First-principles data

Compound, Space group, Method, Formation energy per atom [eV per atom]
orthorhombic Pt3FeV2, "Cmmm, #65", DFT (r2SCAN), -0.56